Calculated properties

[r2SCAN+rVV10] antipolar orthorhombic (Pbca) HfO2 with Ti on 6.25% of the cation sites, clamped to the polar phase's (001) plane at -3% biaxial strain, in its own lowest orientation, one quasi-random Hf30Ti2O64 cell: mean Bader charge of Ti = 2.36 e, mean Bader charge of Hf = 2.73 e, mean Bader charge of O = -1.35 e
[LAK on r2SCAN geometries] amorphous In-Ga-Zn oxide (In:Ga:Zn = 1:1:4), O atom (bonded to 2 In and 2 Zn; 3.34 Å from the defect) at an O vacancy (charge 0; the missing O was bonded to 2 In and 2 Zn; nearest metals In at 1.8 Å, In at 2.2 Å, Zn at 2.4 Å, Zn at 3.0 Å and Zn at 3.4 Å) (remark: such values missed their lab check; a learned potential made the glass; it may ionize in a larger cell): quadrupole coupling C_Q of ¹⁷O = -2.01 MHz
[ωB97M-V//r2SCAN+rVV10] β-ZrF4(100) with one additional formula unit of ZrF4, reaction Zr* + 4 F* + 2 Hhfac(g) → ZrF2(hfac)2(g) + 2 HF(g) at the added Zr atom (originally bonded to 6 F), 1.54 nm² cell (remark: r2SCAN+rVV10 missed its lab check on which materials etch): overall reaction energy per atom removed = 1.53 eV
[rev-vdW-DF2] hydrogen-terminated silicon (111) surface with a single hydrogen atom on every outermost silicon atom, ordered monolayer of the alkene C14H12 (Si-H* + R-CH=CH2 → Si-CH2CH2R*, R = biphenyl-4-yl), 3.13 molecules per nm², 2 per cell: mean number of bonds to the surface = 1 per molecule, mean bond length from the molecule's C to the surface's Si = 1.91 Å
[DD-r2SCAN] GaN, silicon incorporated on the nitrogen sublattice (Si_N), net spin 0 μB at charge +5 and 1 μB at charge +4 (remark: it has rearranged away from the named sites; one charge is never the lowest (negative U); the same atoms are lower as another defect; an unsure charge correction): transition level above valence band (+5/+4) = 0.88 eV, transition level below conduction band (+5/+4) = 2.81 eV
[transition-state theory on rev-vdW-DF2//r2SCAN+rVV10] amorphous Ta2O5 film surface with an areal OH density of 4.7/nm², reaction BuSH → SBu* + H* (by S-H scission; BuSH = butanethiol), 1.27 nm² cell, gas at 10 Pa (remark: this method missed its lab check on sticking probabilities; one patch of a glass that a learned potential made; the product can fall back, so it assumes a further step that takes 1 s; the slab has a lower form; with estimated vibrations): log10 of the net rate per site in s⁻¹, ignoring competing reactions (150 °C) = -8.3, log10 of the net rate per site in s⁻¹, ignoring competing reactions (250 °C) = -9.6, log10 of the net rate per site in s⁻¹, ignoring competing reactions (350 °C) = -10.4, log10 of the net rate per site in s⁻¹, ignoring competing reactions (450 °C) = -11.0
[r2SCAN+rVV10] ZrO2:Ca (9.38 cat%) in the monoclinic P21/c phase with compensating V_O on 4.69% of sites, stress-free, one quasi-random Zr29Ca3O61 cell: density = 5.470 g/cm³, effective polar phonon frequency = 340 cm-1
[ωB97M-V/SMD//B3LYP-D4] second activated complex formed when an aqueous HF2⁻ ion cleaves the germanium–silicon bond of the SiGe model compound Ge(OH)3-SiH3, 3 further explicit waters, etchant at 1 mol/L, associative path; at this point: Ge-Si breaks: Ge-Si Wiberg bond order (bond to the leaving group) = 0.07, intrinsic atomic orbital charge on the central Ge = 1.81 e, intrinsic atomic orbital charge on the leaving Si = -0.27 e
[PBE0-D3(BJ)//ωB97X-D3(BJ)] gaseous Se(OH)(OEt), name: ethoxo(hydroxo)selenium (remark: not checked against measurements): vertical ionization energy = 8.69 eV, adiabatic ionization energy = 8.23 eV, adiabatic electron affinity = 0.80 eV, anion vertical detachment energy = 2.62 eV
[binary-encounter-Bethe (BEB) theory on Hartree-Fock orbitals with an ωB97M-V threshold] gaseous Ir(Me-amd)(C2H4), name: (N,N'-dimethylacetamidinato)(ethylene)iridium (remark: not checked against measurements; Hartree-Fock's electronic state may differ from DFT's): peak total electron-impact ionization cross section = 27.0 Å², electron energy at the peak of the ionization cross section = 74 eV
[HSE06 on r2SCAN+rVV10 geometries] tetragonal P42/nmc Hf0.5Zr0.5O2, clamped to the polar phase's (111) plane at 0% biaxial strain, in its own lowest orientation, one quasi-random Hf16Zr16O64 cell (remark: not checked against measurements): computed band gap = 5.94 eV
[scalar-relativistic PBE0] isolated system of one neutral helium atom and one neutral boron atom, lowest electronic state found, head-on collision, by centre-of-mass energy (remark: not checked against measurements): distance of closest approach (at 1 eV) = 1.483 Å, distance of closest approach (at 3 eV) = 1.070 Å, distance of closest approach (at 10 eV) = 0.761 Å, distance of closest approach (at 30 eV) = 0.560 Å, distance of closest approach (at 100 eV) = 0.3643 Å, distance of closest approach (at 300 eV) = 0.2071 Å
[rev-vdW-DF2//r2SCAN+rVV10] fluorinated monoclinic ZrO2(-111), with 18.0 F per nm², reaction ZrBr3* + F* + SiBr4(g) → ZrBr4* + SiFBr3(g) at a top Zr atom (originally bonded to already come out onto the surface, 6.4 Å from its site, and has 6 F), in a rebuilt form of the surface, 1.33 nm² cell (remark: not checked against measurements; a state may be metastable; includes a rearrangement of the surface; the surface has many rebuilt forms, and lower ones may exist; the surface is metastable, as it has a lower form): reaction energy of the ligand's uptake = -0.07 eV
[r2SCAN+rVV10] rock salt GaN with Er on 8.33% of the cation sites, stress-free, one quasi-random Ga44Er4N48 cell: volume per cation site = 19.56 Å³
[optB88-vdW//rev-vdW-DF2] Ru(dmbd)(CO)3 adsorbed on Ru(10-15), dmbd: 2,3-dimethylbutadiene (remark: the same calculation in rev-vdW-DF2 missed its lab check on binding energies): harmonic free energy of adsorption at 10 Pa (200 °C) = -2.22 eV, harmonic free energy of adsorption at 10 Pa (300 °C) = -1.88 eV, harmonic free energy of adsorption at 10 Pa (400 °C) = -1.53 eV
[r²SCAN] CoSi2 (Fm-3m), fluorite-type structure, in compression along [111], other stresses relaxed: volume change (at 0.8% compressive strain) = -0.3 %, volume change (at 2% compressive strain) = -0.9 %, volume change (at 4% compressive strain) = -1.8 %, volume change (at 6% compressive strain) = -2.8 %
[HSE06 + transition-state theory with a kT/h prefactor] near-interface N-Ga3 dangling bond for Al2O3 on Al0.25Ga0.75N(0001), 1.0 Å into the Al0.25Ga0.75N from interface 2, the N face, (000-1), of Al0.25Ga0.75N against Al2O3, total charge 0, reaction: N-H + H′2 → N-H′ + HH′ (remark: one path at one site in one model; more than one step, with one saddle converged; not checked against measurements): log10 of the zero-point-corrected forward rate per second (at 125 °C) = -11.2, log10 of the zero-point-corrected forward rate per second (at 400 °C) = -1.1, log10 of the zero-point-corrected reverse rate per second (at 125 °C) = -11.2, log10 of the zero-point-corrected reverse rate per second (at 400 °C) = -1.1
[ωB97M-V/SMD//B3LYP-D4 with no outer waters] [TiCl(OH)3(H2O)2] (solvent: water), distorted octahedral, singlet: HOMO energy = -10.244 eV, LUMO energy (may be a diffuse state) = 0.368 eV, continuum solvation energy = -152.0 kJ/mol, dipole moment = 12.75 D
[HSE06 on r2SCAN+rVV10 geometries] freestanding (110)-oriented tetragonal ZrO2 (P42/nmc) thin film with a thickness of 6 cation layers, indexed on a 3.6 × 3.6 × 5.2 Å cell, with 2 × (O replaced by NH) on each face per 26 Å² cell (remark: not checked against measurements; it may have no barrier to the lower form; sensitive to the arrangement of H; only metastable; the k-mesh can miss a band edge): ionisation energy (mean of both faces) = 6.17 eV, electron affinity (mean of both faces) = 2.01 eV, computed band gap (counting any surface states) = 4.16 eV
[rev-vdW-DF2] the reaction CH2NH* → CH2* + NH* on Al/Co-terminated CoAl(110) (remark: not checked against measurements): reaction energy (each species adsorbed separately) = -0.12 eV
[HSE06-D3//r2SCAN+rVV10] H2O2/α-cristobalite SiO2(101) with 4.9 Si–CH3 nm⁻², coverage 0.61 per nm², intact (remark: not checked against measurements): adsorption energy (negative if bound) = -0.39 eV
[DLPNO-CCSD(T)/CBS//B3LYP-D4 plus ωB97M-V/SMD solvation] reaction CH3C(O)OOH + [Si(OH)3(BH3)]⁻ → CH3COOH + [Si(OH)3(OBH3)]⁻ in aqueous solution, undissociated molecules at 1 mol/L in pure water, no explicit solvent (remark: checked against only a few measurements): Gibbs energy of reaction at 25 °C = -499.0 kJ/mol
[PBEsol on HSE06 geometries] monoclinic Ga2O3, magnesium incorporated on the gallium sublattice (Mg_Ga), charge +1, spin 1, on the Ga site with 6 O at a mean 2.00 Å, about C1 symmetry, nucleus: Ga with 4 O at 1.82 to 1.90 Å, 4.3 Å from the atom with the most spin, mean of 2 alike (remark: the isotropic part lacks core polarization): isotropic ⁶⁹Ga hyperfine coupling a = -18.2 MHz, axial ⁶⁹Ga hyperfine coupling b (A∥ = a + 2b) = 0.52 MHz
[HSE06-D3(BJ)//r2SCAN+rVV10] hydroxylated anatase TiO2(001), with 4.7 terminal OH per nm², reaction O-H* + O-Ti(OiPr)3* → (O)2Ti(OiPr)2* + iPrOH (later ligand exchange; following O-H* + Ti(OiPr)4 → O-Ti(OiPr)3* + iPrOH; the grafted Ti is bonded to one O and one OH of the surface), 1.28 nm² cell (remark: r2SCAN+rVV10 missed its lab check on barriers): activation barrier = 0.16 eV, reverse barrier (from the adsorbed products) = 0.07 eV, overall barrier (largest rise from any state to a later one, desorption included) = 1.45 eV
[RPBE//rev-vdW-DF2] *AlBr2Cl → *AlBrCl + *Br on Al3Ta(110) (Al-terminated) (remark: this method puts whole depositions too far uphill): reaction energy (each species adsorbed separately) = 0.26 eV
[RPBE//r2SCAN+rVV10] clean (111) surface of CuO, reaction Cu* + 2 Hhfac(g) → Cu vacancy holding 2 H + Cu(hfac)2(g) at a top Cu atom (originally bonded to 3 O), 1.39 nm² cell (remark: r2SCAN+rVV10 missed its lab check on which materials etch; another spin state is close in energy; its electronic state is in doubt; r2SCAN+rVV10 distorts this crystal's cell): overall reaction energy per atom removed = -0.68 eV
[optB88-vdW//rev-vdW-DF2] elementary step CHCHC(O)CCHC* + * → CCHC(O)CCHC* + H* on Mo(110) (remark: the same calculation in rev-vdW-DF2 missed its lab check): activation barrier from the adsorbed reactant = 0.93 eV
[PBE0-D3(BJ) on r2SCAN+rVV10 geometries] organosilicate glass (SiCOH) with one methyl group to three Si (modelled as Si30C10O55H30), reaction Si-O + HF → Si-F + H-O of one molecule with one Si-O bond, lowest found in a search over such bonds (remark: barely checked against measurements; the glass is a bond-switching model; probably about 0.2 eV too low, to judge by coupled cluster on molecules): transition-state energy (relative to the free gas and the empty glass) = 0.65 eV
[r2SCAN with half a core hole] a-In–Ga–Zn–O with cation ratio In:Ga:Zn = 4:1:1, O atom (neighbours In at 2.06 Å (which has 5 O), In at 2.12 Å (5 O), In at 2.14 Å (5 O); 2.24 Å from the defect) at an O vacancy (charge +2; the missing O was bonded to 4 In; nearest metals In at 2.3 Å, In at 2.3 Å, In at 2.5 Å, In at 2.6 Å and Ga at 3.7 Å), 1 eV broadening, energy scale calibrated to ZnO's measured peak (remark: not checked against measurements; a learned potential made the glass): peak cross-section of the O K-edge absorption (1st of 3 peaks) = 1.20 Mb, peak cross-section of the O K-edge absorption (2nd of 3 peaks) = 0.86 Mb, peak cross-section of the O K-edge absorption (3rd of 3 peaks) = 0.60 Mb
[rev-vdW-DF2 on r2SCAN+rVV10 geometries] one Sb atom on free-standing monolayer 1H-MoS2 with one S vacancy in the upper face (remark: the same calculation in r2SCAN+rVV10 missed its lab check): binding energy (at its deepest site, against the free atom, positive if bound) = 3.35 eV, energy relative to the free atom (at the transition state for passing through) = 4.26 eV, energy relative to an adatom on the pristine sheet (at its deepest site) = -2.85 eV, energy relative to an adatom on the pristine sheet (at the transition state for passing through) = 4.76 eV
[r²SCAN] fcc Cu Σ3(112)[1-10] symmetrical tilt grain boundary with P solute, substituting for Cu 2.5 Å from the boundary plane, one solute atom per 0.63 nm² (remark: this method missed its lab check): segregation energy from a substitutional site in bulk Cu (negative if bound) = -0.18 eV
[r2SCAN+rVV10] SiH3Cl on bare C54-phase TiSi2(001), coverage 0.64 per nm², intact (remark: not checked against measurements; the thin slab distorts; the surface is metastable, as it has a lower form; at best metastable, as a reacted form is lower in r2SCAN+rVV10): adsorption energy (negative if bound) = -1.22 eV